Simulation summary

| Formula | Space group | Case | Functional | Remark | Result | measured |
|---|---|---|---|---|---|---|
| Na$_2$Ga$_2$GeSn | P-6m2 | - | DFT (PBEsol) | doubtful | density of states within about 0.2 eV of the Fermi level 0.332 states/eV per atom | - |
| Re3Si | Pm-3n | - | WC | - | density of states within about 0.2 eV of the Fermi level 0.939 states/eV per atom | - |
| Ni$_3$CdAl$_2$ | P4/mmm | - | SG4 | - | density of states within about 0.2 eV of the Fermi level 0.478 states/eV per atom | - |
| Cd$_4$GeSTe$_4$ | I4mm | - | hybrid DFT (HSE06) | - | density of states within about 0.2 eV of the Fermi level 0.169 states/eV per atom | - |
| Mg$_3$TaS$_4$ | Cmmm | - | hybrid DFT (HSE06) | - | density of states within about 0.2 eV of the Fermi level 0.243 states/eV per atom | - |
| hcp elemental ruthenium | P6$_3$/mmc | - | DFT (PBEsol) | - | density of states within about 0.2 eV of the Fermi level 0.791 states/eV per atom; mean Fermi velocity 6.590 10⁵ m/s | - |
| Pt$_3$Ge | I4/mcm | under 3 GPa | revTPSS | doubtful: the average over energy may be far from the value at the Fermi level itself, and can even change the other way | density of states within about 0.2 eV of the Fermi level 0.254 states/eV per atom | - |
| NbMoRuCu | F-43m | - | DFT (PBEsol) | - | density of states within about 0.2 eV of the Fermi level 1.296 states/eV per atom; mean Fermi velocity 2.697 10⁵ m/s | - |
| PtNi$_3$Ge$_2$ | P-6m2 | - | N12 | - | density of states within about 0.2 eV of the Fermi level 0.584 states/eV per atom | - |
| LaFeSi$_3$ | I4mm | - | vdW-DF | - | density of states within about 0.2 eV of the Fermi level 0.464 states/eV per atom | - |
| SbB3N4 | Amm2 | - | DFT (r2SCAN) | - | density of states within about 0.2 eV of the Fermi level 0.098 states/eV per atom | - |
| Y$_3$PbC | Pm-3m | +1.6% (110) biaxial strain, out-of-plane dimension fixed | TM | - | density of states within about 0.2 eV of the Fermi level 0.490 states/eV per atom; energy relative to the unstrained cell 7.299 meV/atom; mean in-plane stress, positive in tension 3.107 GPa | - |
| HgPb2SnTe4 | P2/m | - | optB88-vdW | - | density of states within about 0.2 eV of the Fermi level 0.214 states/eV per atom | - |
| Rb2AgF5 | P4/mmm | -1.5% uniaxial strain along [100], other dimensions held | LAK | - | density of states within about 0.2 eV of the Fermi level 0.614 states/eV per atom | - |
| Ru$_3$Mo$_3$Ni$_2$ | P4mm | keeping the W$_3$Mo$_3$Ni$_2$ lattice | DFT (r2SCAN) | - | density of states within about 0.2 eV of the Fermi level 0.721 states/eV per atom; shear modulus (Hill average) 103.8 GPa; Young's modulus (Hill average) 264.4 GPa; elastic constant C11 288.6 GPa; elastic constant C12 142.6 GPa; elastic constant C13 147.5 GPa | - |
| Sr$_2$PtO$_2$F$_2$ | I4/mmm | - | DFT (r2SCAN) | - | density of states within about 0.2 eV of the Fermi level 0.359 states/eV per atom | - |
| NbPt$_2$SSe$_5$ | P3m1 | under 2 GPa | DFT-LDA | - | density of states within about 0.2 eV of the Fermi level 0.348 states/eV per atom | - |
| Pd$_2$S$_3$ | R-3 | - | hybrid DFT (HSE06) | - | density of states within about 0.2 eV of the Fermi level 0.234 states/eV per atom | - |
| TaIrCo$_4$ | F-43m | under biaxial strain of +1.5% in the (001) plane | DFT (r2SCAN) | - | density of states within about 0.2 eV of the Fermi level 0.857 states/eV per atom; spin polarisation near the Fermi level -55.16 %; largest spin moment on one atom 1.944 μB | - |
| Mo$_3$Ru$_2$Cu$_3$ | R32 | - | DFT (r2SCAN) | - | density of states within about 0.2 eV of the Fermi level 0.612 states/eV per atom; shear modulus (Hill average) 77.32 GPa; Young's modulus (Hill average) 207.9 GPa; elastic constant C11 347.6 GPa; elastic constant C12 160.9 GPa; elastic constant C13 172.8 GPa | - |
| rocksalt indium monoantimonide | - | - | DFT-LDA | - | density of states within about 0.2 eV of the Fermi level 0.601 states/eV per atom; mean Fermi velocity 10.44 10⁵ m/s | - |
| In2Se | P63/mmc | - | LDA+SOC | - | density of states within about 0.2 eV of the Fermi level 0.328 states/eV per atom | - |
| Ge$_2$Sn$_3$C$_3$ | Pm | uniaxial [100] strain of +0.75% | rVV10 | - | density of states within about 0.2 eV of the Fermi level 0.065 states/eV per atom | - |
| Ta$_6$Mo | I4/mmm | under 1.5 GPa | OFR2 | - | density of states within about 0.2 eV of the Fermi level 1.170 states/eV per atom | - |
| MnS | P63mc | on the lattice of MgS | DFT (PBEsol) | - | density of states within about 0.2 eV of the Fermi level 0.286 states/eV per atom; mean Fermi velocity 1.344 10⁵ m/s; spin polarisation near the Fermi level -64.48 %; largest spin moment on one atom 4.362 μB | unstrained MnS (wurtzite, P63mc): ordered moment 5 μB (for Mn) |
| Mn$_3$Al | P6$_3$/mmc | keeping the Mn$_3$Ga lattice | r2SCAN+rVV10 | - | density of states within about 0.2 eV of the Fermi level 0.686 states/eV per atom; spin polarisation near the Fermi level -52.76 %; largest spin moment on one atom 3.482 μB | - |
| Pb$_4$PtS$_2$Se$_3$ | R3m | - | vdW-DF-cx | - | density of states within about 0.2 eV of the Fermi level 0.354 states/eV per atom | - |
| Sn2GePb | I-42d | - | TM | - | density of states within about 0.2 eV of the Fermi level 0.101 states/eV per atom | - |
| Sn2Hg2SSeTe2 | R3m | - | DFT (r2SCAN) | - | density of states within about 0.2 eV of the Fermi level 0.217 states/eV per atom | - |
| TaZn7 | Fm-3m | - | DFT-LDA | - | density of states within about 0.2 eV of the Fermi level 0.275 states/eV per atom | - |
| TaW$_2$Ti$_4$Cr$_2$ | C2/m | - | DFT (PBEsol) | - | density of states within about 0.2 eV of the Fermi level 1.291 states/eV per atom; shear modulus (Hill average) 53.34 GPa; Young's modulus (Hill average) 146.0 GPa; Poisson's ratio (Hill average) 0.368; longitudinal speed of sound in a polycrystal 4.973 km/s; transverse speed of sound in a polycrystal 2.270 km/s | - |
| ZrVSnSe6 | P3m1 | - | rev-vdW-DF2 | - | density of states within about 0.2 eV of the Fermi level 0.378 states/eV per atom; spin polarisation near the Fermi level 63.38 %; largest spin moment on one atom 1.327 μB | - |